Computed values

With r2SCAN+D4, we obtain for In$_{2}$Se (P$\bar{3}$m1, #164) a bulk modulus of 34 GPa.
Calculations on LaY$_{2}$S$_{4}$ (Cmcm, #63) with r2SCAN yield a bulk modulus of 78 GPa.
Calculations on Ba3Sb2O8 (R-3m) with r2SCAN yield a bulk modulus of 73 GPa.
Calculations on Sc33GeN31 (P4mm) with r2SCAN yield a bulk modulus of 198 GPa.
Calculations on Ba2Sc2(B2O5)(BO3)2 (P-1) with r2SCAN yield a bulk modulus of 107 GPa.
Calculations on Ca$_{2}$RuO$_{4}$ (P2$_{1}$/c, #14) with r2SCAN yield a bulk modulus of 139 GPa.
Calculations on ScTaFe4 (P-6m2) with r2SCAN yield a bulk modulus of 150 GPa.
With r2SCAN, we obtain for Ta$_{2}$O$_{5}$ (C222$_{1}$, #20) a bulk modulus of 210 GPa.
Calculations on MgCrB4 (Immm) with r2SCAN yield a bulk modulus of 175 GPa.
Calculations on Y$_{3}$N$_{2}$F$_{2}$ (R$\bar{3}$m, #166) with r2SCAN+rVV10 yield a bulk modulus of 134 GPa.
Calculations on Mn13Si2 (P-1) with r2SCAN yield a bulk modulus of 58 GPa.
With r2SCAN, we obtain for Li2TlBiMgSe4 (R3m) a bulk modulus of 35 GPa.
With r2SCAN, we obtain for Mo$_{5}$InB$_{5}$ (Cmmm, #65) a bulk modulus of 237 GPa.
With r2SCAN, we obtain for BiCuS (P1, #1) a bulk modulus of 37 GPa.
Calculations on Ca2YTh3Sb6 (C2/m) with r2SCAN yield a bulk modulus of 60 GPa.
Calculations on BeAl2C2 (P-3m1) with r2SCAN yield a bulk modulus of 178 GPa.
With r2SCAN, we obtain for TaW6Ir (P4/nmm) a bulk modulus of 296 GPa.
Calculations on TiTcO$_{4}$ (P$\bar{4}$2$_{1}$m, #113) with r2SCAN yield a bulk modulus of 241 GPa.
Calculations on β-NaFeO2-type ZnGeN$_{2}$ with r2SCAN yield a bulk modulus of 186 GPa.
With r2SCAN+D4, we obtain for KLa$_{3}$NiPtTe$_{3}$ (P$\bar{3}$m1, #164) a bulk modulus of 47 GPa.
With r2SCAN, we obtain for Al$_{2}$TiV$_{3}$O$_{8}$ (R$\bar{3}$m, #166) a bulk modulus of 213 GPa.
Calculations on tetragonal scheelite BiVO$_{4}$ with r2SCAN yield a bulk modulus of 139 GPa. Experimentally, BiVO4 (C2/c) has a bulk modulus of 150 GPa.
With r2SCAN, we obtain for KCu$_{2}$Si$_{2}$ (I4/mmm, #139) a bulk modulus of 75 GPa.
Calculations on Cs$_{4}$Ta$_{7}$Se$_{14}$ (P$\bar{6}$, #174) with r2SCAN yield a bulk modulus of 47 GPa.
Calculations on W2Re3O2N8H5 (P1) with r2SCAN+rVV10 yield a bulk modulus of 159 GPa.
With r2SCAN, we obtain for GaRh$_{3}$Se$_{6}$ (I4$_{1}$/amd, #141) a bulk modulus of 74 GPa.
With r2SCAN, we obtain for K$_{2}$Ba$_{10}$Sb(BO$_{3}$)$_{6}$I (I4/mcm, #140) a bulk modulus of 53 GPa.
Calculations on MnNi$_{12}$Ga$_{2}$Sb (I4/mmm, #139) with r2SCAN yield a bulk modulus of 192 GPa.
With PBEsol, we obtain for BaZr$_{4}$Re$_{3}$Bi (P4/nmm, #129) a bulk modulus of 68 GPa.
With r2SCAN, we obtain for MgHfWN$_{4}$ (P4$_{1}$22, #91) a bulk modulus of 203 GPa.
Calculations on SrIn$_{2}$Se$_{2}$ (R$\bar{3}$m, #166) with r2SCAN+rVV10 yield a bulk modulus of 38 GPa.
With r2SCAN+rVV10, we obtain for BiSc$_{3}$Ge$_{12}$Se$_{18}$ (R$\bar{3}$, #148) a bulk modulus of 43 GPa.